{"compound": "orthorhombic ordered Mg0.5Cd0.5S(010) surface", "space_group": "#26", "system": "film thickness 14.1 Å", "method": "PBEsol", "surface energy σ [J m⁻²]": 0.43}
{"compound": "stannite Cu2HgGeTe4", "method": "SevenNet-l3i5 (machine-learned potential)", "polycrystalline shear modulus in the Voigt-Reuss-Hill approximation [GPa]": 16.13, "polycrystalline Young's modulus (Hill) [GPa]": 43.20, "C11 [GPa]": 57.61, "C12 [GPa]": 37.44, "C13 [GPa]": 38.75, "C33 [GPa]": 58.02}
{"compound": "tetragonal Mg4AlSn", "space_group": "#123", "system": "neutral V_Sn center, periodic cell with 24 atoms", "method": "mTASK", "density of states within about 0.4 eV of the Fermi energy [states/eV per atom]": 0.300}
{"compound": "monoclinic V16SiC4", "space_group": "#12", "system": "neutral v_V center (site 2 of 6), periodic cell with 42 atoms", "method": "PBEsol", "density of states within about 0.4 eV of the Fermi energy [states/eV per atom]": 0.858}
{"compound": "LaY2Cu2Al7", "space_group": "C2/m", "system": "neutral La-on-Al antisite (6-fold site), 36-atom cell, from the pure elements", "method": "HSE06", "remark": "doubtful: it includes the strain energy of another functional's geometry", "defect formation enthalpy ΔH_f [eV]": 3.42}
{"compound": "tetragonal Hf8Sn(100) surface", "space_group": "#139", "system": "film thickness 9.5 Å", "method": "PBEsol", "workfunction [eV]": 3.63}
{"compound": "tetragonal ordered Ta0.75Nb0.25Ru", "space_group": "#123", "system": "Ni_Ru center (site 1 of 4), 12.5% Ni-doped", "method": "r2SCAN+rVV10", "density of states within about 0.4 eV of the Fermi energy [states/eV per atom]": 0.795}
{"compound": "orthorhombic Au4Ag3", "space_group": "#71", "method": "LDA", "remark": "doubtful: it includes the strain energy of another functional's geometry", "heat of formation [eV per atom]": -0.03}
{"compound": "Li2BaCaP2", "space_group": "P-3m1", "method": "r2SCAN", "harmonic average of the effective mass of holes over crystal directions [m_0]": 0.277}
{"compound": "GaAl5P5As", "space_group": "Pm", "system": "neutral Li interstitial, 24-atom cell", "method": "r2SCAN+D3(BJ)-ATM", "calculated max. energy gap near E_F [eV]": 1.691, "calculated E_LUMO − E_HOMO [eV]": 0.000}
{"compound": "rhombohedral InSnTe", "space_group": "#166", "system": "nanosheet, 2 monolayers", "method": "SG4", "CBM depth below vacuum [eV]": 4.44}
{"compound": "CoPtSe4", "space_group": "P2/m", "system": "sheet, 2 layers", "method": "LDA", "calculated bandgap [eV]": 0.00}
{"compound": "SrFeO2Cl", "space_group": "C2/m", "system": "(010) surface, 7.8 Å film", "method": "HSE12s", "remark": "not the ground state; doubtful: it includes the strain energy of another functional's geometry", "surface energy σ [J m⁻²]": 0.59}
{"compound": "ZrSn4S10", "system": "nanosheet", "method": "optB88-vdW", "IP [eV]": 6.79}
{"compound": "tetragonal LaRhGa4Si2", "space_group": "#123", "method": "SCAN", "remark": "doubtful: it includes the strain energy of another functional's geometry", "heat of formation [eV per atom]": -0.54}
{"compound": "ZnBr2", "system": "neutral Zn vacancy in a sheet, 36-atom cell", "method": "LDA", "CBM depth below vacuum [eV]": 5.79}
{"compound": "monoclinic Cd3Hg2S3Se2(100) surface", "space_group": "#5", "system": "film thickness 9.4 Å", "method": "HSEsol", "remark": "doubtful: it includes the strain energy of another functional's geometry", "surface energy σ [J m⁻²]": 0.58}
{"compound": "tetragonal Y2Au2Pb", "space_group": "#136", "system": "Sn_Pb center, site fraction 1/8", "method": "MACE-MPA-0 (machine-learned potential)", "substitution energy E_sub [eV]": -0.31}
{"compound": "Zr2CoSi2", "space_group": "C2/m", "system": "(010) surface, 7.7 Å film", "method": "HSE12s", "calculated bandgap [eV]": 0.00}
{"compound": "Al3InS4", "space_group": "Pm", "method": "PBEsol", "harmonic average of the effective mass of holes over crystal directions [m_0]": 0.616, "polycrystalline shear modulus in the Voigt-Reuss-Hill approximation [GPa]": 20.41, "polycrystalline Young's modulus (Hill) [GPa]": 48.90, "maximum zone-centre phonon frequency ω_max of the modelled cell [cm^-1]": 468.9, "Poisson's ratio from the Hill-averaged bulk and shear moduli": 0.198, "longitudinal wave velocity of the polycrystalline aggregate [km/s]": 4.115}
{"compound": "Cd2Zn3SSe4", "space_group": "C2", "system": "(100) surface, 9.1 Å film", "method": "HISS", "calculated bandgap [eV]": 2.29}
{"compound": "quicklime", "system": "Ag_Ca center, site fraction 1/27", "method": "HSE06", "calculated max. energy gap near E_F [eV]": 3.947, "calculated E_LUMO − E_HOMO [eV]": 0.632, "total magnetic moment per cell [μB]": 1, "maximum local spin moment [μB]": 0.351, "expt.": "undoped CaO (Fm-3m): band gap = 6.9 eV (direct, from optical data)"}
{"compound": "Mg12InSn3", "space_group": "P4/mmm", "system": "neutral Mg vacancy (site 5 of 5), 32-atom cell", "method": "PBEsol", "remark": "doubtful", "density of states within about 0.4 eV of the Fermi energy [states/eV per atom]": 0.369}
{"compound": "tetragonal LaRhBN", "space_group": "#129", "method": "r2SCAN+SOC", "density of states within about 0.2 eV of the Fermi energy [states/eV per atom]": 0.204}